- α-AlF$_{3}$, (11$\bar{2}$0) surface, vacancy left by removing a top Al atom (originally bonded to 5 F) and 3 F, simulation cell with a 1.39 nm² cross-section parallel to the surface: RPBE//r²SCAN+rVV10 (remark: not checked against measurements) change in energy once the other metal atoms can change sites -0.67 eV
- Ni-enriched APB on (1 1 1) with fault vector 1/2[1 $\bar{1}$ 1] in CsCl-type NiAl: r2SCAN meta-GGA excess volume per area (against the perfect crystal with as many atoms) 0.04 Å, smallest distance between two Al atoms 2.57 Å, shortest Al–Ni interatomic distance 2.44 Å, smallest distance between two Ni atoms 2.52 Å
- amorphous SiO2 with 4.1 OH per nm², reaction [C11H19O2]* + Mo(CO)6 → [C11H19O2]Mo(CO)5* + CO at a full inhibitor layer of 2,2,6,6-tetramethyl-3,5-heptanedione (enol) (bound by Hthd + OH* → C11H19O2* + H2O; 1.4 per nm²), 1.45 nm² cell, gas at 10 Pa: transition-state theory on rev-vdW-DF2//r²SCAN+rVV10 (remark: not checked against measurements; an unconfirmed saddle; one patch of a glass that a learned potential made; the reference layer relaxed to a lower form; the slab has a lower form; with estimated vibrations) log10 of the rate constant from the adsorbed state in s⁻¹ at 250 °C -7.3
- La2Ir3Ge5 in Ibam, r2SCAN structure, axes c < a < b: HSE06 hybrid DFT specific Sharvin conductance, (001) plane 0.228 ×10¹⁵ S/m², specific Sharvin conductance, (100) plane 0.199 ×10¹⁵ S/m², specific Sharvin conductance, (010) plane 0.219 ×10¹⁵ S/m², specific Sharvin conductance, (110) plane 0.221 ×10¹⁵ S/m², specific Sharvin conductance, (101) plane 0.221 ×10¹⁵ S/m², specific Sharvin conductance, (011) plane 0.234 ×10¹⁵ S/m²
- gas-phase electron-impact dissociative ionization e + GaF$_{2}$Cl → GaFCl⁺ + F + 2e: B2GP-PLYP-D3(BJ)//ωB97X-D3(BJ) (remark: not checked against measurements) thermochemical threshold at 0 K 13.77 eV
- HCO(ads) → CH(ads) + O(ads) on Rh(111) at an O precoverage of 7.9 nm⁻², 1.01 nm² of surface per periodic cell: harmonic transition-state theory on optB88-vdW//rev-vdW-DF2 (remark: the same calculation in rev-vdW-DF2 missed its lab check on clean surfaces' barriers; the layer rearranges into a higher form than its reference, and a lower one may exist; the search may have missed a lower arrangement of the layer) log10 k$_{f}$(200 °C) in s⁻¹ -8.0, log10 k$_{f}$(300 °C) in s⁻¹ -4.4, log10 k$_{f}$(400 °C) in s⁻¹ -1.9, log10 of the reverse rate constant in s⁻¹ at 300 °C, per site at unit coverages 2.4
- reaction of SnCl$_{4}$ with Si$_{2}$H$_{6}$ to form Sn(SiH$_{3}$)Cl$_{3}$ and SiH$_{3}$Cl in the gas phase: transition-state theory with Eckart tunneling on CCSD(T)//ωB97X-D3(BJ) (remark: not checked against measurements; its basis overbinds saddles with such heavy atoms, so the barrier is probably too low) base-10 logarithm of the limiting high-pressure rate constant k$_{∞}$ in cm³ molecule⁻¹ s⁻¹ at 100 °C -39.7, base-10 logarithm of the limiting high-pressure rate constant k$_{∞}$ in cm³ molecule⁻¹ s⁻¹ at 200 °C -34.3, base-10 logarithm of the limiting high-pressure rate constant k$_{∞}$ in cm³ molecule⁻¹ s⁻¹ at 300 °C -30.7, base-10 logarithm of the limiting high-pressure rate constant k$_{∞}$ in cm³ molecule⁻¹ s⁻¹ at 400 °C -28.2
- reaction TaCl3* → TaCl2* + Cl* on ε-TaN(10-11): non-spin-polarized r²SCAN+rVV10//rev-vdW-DF2 (remark: the same calculation in rev-vdW-DF2 missed its lab check; these minima needn't be the lowest) E$_{a}$ (forward, from the last local minimum before the TS) 0.100 eV, reverse activation barrier from the local minimum immediately after the transition state 0.651 eV